DFT results

formula  symmetry  functional  D(E) averaged from about 0.2 eV below to about 0.2 eV above E_F [states/eV per atom]  ⟨v_F⟩ [10⁵ m/s]
MgRuIn  Pmmm  WC  0.692  4.170